First-principles data

## cubic Zn₂Ti₃O₈, neutral vacancy on the Zn sublattice (V_Zn), μ_Zn at the Zn-rich limit
r2SCAN results
change in total magnetization: 0.0 μB

## CrVO4-type TiPO4 (space group Cmcm), neutral O vacancy, site 8f at 0 0.24 0.05, O-rich
r²SCAN+U results
change in total magnetization: 0.0 μB